BiSbSeTe2 [P-1], neutral Se antisite on the Bi site, 30-atom cell, from the pure elements by r²SCAN+D4 (remark: doubtful: it includes the strain energy of another functional's geometry) => formation energy E_f 1.62 eV
RuCuBaAs2 [I-4m2], neutral Ru antisite on the Cu site, 25-atom cell, from the pure elements by PET-OMat-S (machine-learned potential) => formation energy E_f -0.98 eV
Sc2YInN4 [Pmm2], neutral missing Y atom, 32-atom cell, from the pure elements by PBE => formation energy E_f 8.93 eV
ordered Mg0.5Hg0.5Se [P3m1], neutral missing Se atom (next to 3 Hg and 1 Mg), 36-atom cell, from the pure elements by LDA => formation energy E_f 1.75 eV
Pt (platinum), neutral H interstitial, 27-atom cell, from the pure elements by r2SCAN => formation energy E_f 0.72 eV
Ge6Si5C [P3m1], neutral Ge antisite on the Si site (site 5 of 5), 36-atom cell, from the pure elements by PBEsol => formation energy E_f 0.05 eV
Ir2ReNbTi4 [R-3m], neutral Re antisite on the Ir site, 32-atom cell, from the pure elements by LDA => formation energy E_f 1.31 eV
SnGeBi4Se4Te4, neutral Sn antisite on the Bi site (site 2 of 4) in a sheet, 28-atom cell, from the pure elements by r2SCAN (remark: doubtful: it includes the strain energy of another functional's geometry) => formation energy E_f -0.07 eV
δ-MoN [P63mc], neutral H interstitial, 32-atom cell, N-rich by PBEsol => formation energy E_f 1.95 eV
Au [Fm-3m], neutral Au vacancy, 27-atom cell, from the pure elements by SevenNet-l3i5 (machine-learned potential) => formation energy E_f 0.43 eV; vs observed: Au (fcc, Fm-3m): vacancy formation energy 0.93 eV
WZ aluminum arsenide, neutral missing As atom, 72-atom cell, Al-rich by PET-OMat-S (machine-learned potential) => formation energy E_f 2.77 eV
Zn5CdTe6 [P1], neutral missing Te atom (site 5 of 6), 24-atom cell, from the pure elements by r2SCAN => formation energy E_f 3.00 eV
Na3AgIn2 [Fd-3m], neutral Ag vacancy, 24-atom cell, from the pure elements by PET-OMat-S (machine-learned potential) => formation energy E_f 0.56 eV
fluorite-type cobalt disilicide [Fm-3m], neutral Co antisite on the Si site, 24-atom cell, Si-rich by MACE-MPA-0 (machine-learned potential) => formation energy E_f 2.53 eV
Al3GaZn2O8 [R-3m], neutral missing O atom (next to 3 Al and 1 Zn), 28-atom cell, from the pure elements by PBEsol => formation energy E_f 5.95 eV
ordered Hf0.25Ti0.75Si2 [C222], neutral missing Ti atom (site 1 of 2), 24-atom cell, from the pure elements by LDA => formation energy E_f 4.12 eV
PbS2 (lead(IV) sulfide) [I4/mcm], neutral S interstitial, 24-atom cell, S-rich by RPBE (remark: doubtful: it includes the strain energy of another functional's geometry) => formation energy E_f 2.49 eV
orthorhombic magnesium silicon nitride [Pna2_1], neutral Si interstitial, 32-atom cell, from the pure elements by LAK (remark: doubtful: it includes the strain energy of another functional's geometry) => formation energy E_f 9.35 eV
ordered W0.5Mo0.5S2 [P-6m2], neutral missing S atom (next to 3 Mo), under +2% of biaxial strain in the (0001) plane, 24-atom cell, from the pure elements by LDA (remark: doubtful: it includes the strain energy of another functional's geometry) => formation energy E_f 3.62 eV
ordered Hf0.5Ti0.5S2 [Pc], neutral Hf antisite on the Ti site, 24-atom cell, from the pure elements by PBE => formation energy E_f -0.94 eV
ordered Ge1.5Si1.5N4 [P-6], neutral missing Ge atom, 28-atom cell, from the pure elements by r2SCAN => formation energy E_f 9.08 eV
beta-silicon nitride, neutral missing N atom (site 2 of 2), 28-atom cell, N-rich by PBE => formation energy E_f 5.29 eV
Y3Hf3CoHg2 [Amm2], neutral Co-on-Hg antisite, 27-atom cell, from the pure elements by PET-OMat-S (machine-learned potential) => formation energy E_f 0.55 eV
AlInCu2O4 [P-3m1], neutral missing Cu atom, 32-atom cell, from the pure elements by PBE (remark: doubtful: it includes the strain energy of another functional's geometry) => formation energy E_f 1.00 eV